Calculated properties

Crystal  Space group  Case  Method  Remark  Result
amorphous InGaZnO4 quenched at 270 K/ps  -  Zn atom (bonded to 3 O; 3.97 Å from the defect) at an O vacancy holding one H (charge +1; as H on metal; the missing O was bonded to 1 In and 2 Zn; nearest metals Zn at 1.8 Å, In at 2.2 Å, Zn at 2.3 Å, In at 2.8 Å and Ga at 3.1 Å)  DFT-r2SCAN  not checked against measurements; a learned potential made the glass; includes a lasting rearrangement of the glass; without the cell's charged background, about 0.2 eV higher per unit of positive charge; with the core hole its sign may differ  Zn 1s BE shift (initial state only) vs. mean Zn BE of the defect-free film 0.63 eV; initial-state Zn 1s core-level shift (CLS) from the same atom's binding energy in the pristine structure -0.18 eV
isolated neutral Sc–Tc diatomic system  -  lowest state found, impact parameter b = 0, vs. Ecm  scalar-relativistic LDA  not checked against measurements  distance of closest approach at 1000 eV 0.577 Å; distance of closest approach at 3000 eV 0.3967 Å
Si–N bond cleavage in Si(NH2)3-N(CH3)SiH3 (a cluster model of SiCN) by H3PO4 in aqueous solution  -  associative attack at 1 molar etchant, with 3 more water molecules included explicitly  r²SCAN-D4/SMD//B3LYP-D4  this method missed its lab check  relative free energy ΔG of the adduct INT3 at 25 °C with the separated reactants as reference -61.3 kJ/mol; fourth transition-state free energy with respect to infinitely separated reactants (silicon–nitrogen bond cleavage, 25 °C) -41.8 kJ/mol; Gibbs free energy of the product complex relative to the separated reactants at 25 °C -67.5 kJ/mol
Si2ON2  Cmc21  Mo on Si's site  DD-RSH-CAM  the carriers may be the host's own; a charge may not be stable; a further charge may be stable  lowest value of q among the stable charge states -4 e
a-Al2O3 with an OH site density of 7.2 sites/nm²  -  reaction O-H* + MoF6 → O-MoF5* + HF at a full inhibitor layer of butylphosphonic acid (bound by BuPO3H2 + OH* → PC4H10O3* + H2O; 5.4 per nm²), less one molecule per cell,, supercell area 1.11 nm², p_gas = 10 Pa  transition-state theory on r²SCAN+rVV10  not checked against measurements; one patch of a glass that a learned potential made; the reference layer relaxed to a lower form; the slab has a lower form; with estimated vibrations  log10 of the attempt frequency for reaction from the adsorbed state in s⁻¹ at 400 °C 9.8; log10 of the first-order rate constant for reaction of the adsorbed species, in s⁻¹, at 400 °C 3.3
bare Mo(110)  -  reaction Mo(CO)6 → Mo(CO)5* + CO* at a full inhibitor layer of (dimethylamino)trimethylsilane (bound by SiMe3(NMe2) → SiC5H14N* + ½ H2; 2.0 per nm²), less one molecule per cell,, 1.54 nm² cell, gas at 10 Pa  transition-state theory on rev-vdW-DF2//r²SCAN+rVV10  not checked against measurements; from a constrained structure, not a true saddle; the product can fall back, so it assumes a further step that takes 1 s; with estimated vibrations  log10 of net reaction events per site per second at 150 °C, disregarding competing reactions 3.4; log10 of net reaction events per site per second at 250 °C, disregarding competing reactions 3.0; log10 of net reaction events per site per second at 350 °C, disregarding competing reactions 2.8
amorphous SiO2 with 4.1 OH per nm²  -  HfI4 adsorbed on a full inhibitor layer of bis(dimethylamino)dimethylsilane (bound by SiMe2(NMe2)2 + H* → SiC4H12N* + C2H7N; 2.1 per nm²), less one molecule per cell,, 1.45 nm² cell, gas at 10 Pa  transition-state theory on optB88-vdW//r²SCAN+rVV10  not checked against measurements; one patch of a glass that a learned potential made; the reference layer relaxed to a lower form; the slab has a lower form; with estimated vibrations  log10 θeq of the intact molecule at 250 °C, neglecting reactions -6.4
amorphous Si3N4 with 4.3 NH2 and 4.3 NH per 100 Å² of surface  -  reaction C5H9O2* + H2 → tBuCOOH + H* at a full inhibitor layer of pivalic acid (bound by tBuCOOH + NH2* → C5H9O2* + NH3; 3.4 per nm²), supercell area 1.16 nm², p_gas = 10 Pa  transition-state theory on optB88-vdW//r²SCAN+rVV10  r2SCAN+rVV10 missed its lab check on layers' densities and losses; a higher saddle may lie on the way; its edge-sharing tetrahedra may be unusually reactive; one patch of a glass that a learned potential made; the loss may only thin the layer; the slab has a lower form  log10 of net reaction events per site per second at 150 °C, disregarding competing reactions -20.9; log10 of net reaction events per site per second at 250 °C, disregarding competing reactions -16.5; log10 of net reaction events per site per second at 350 °C, disregarding competing reactions -13.6; log10 of net reaction events per site per second at 450 °C, disregarding competing reactions -11.4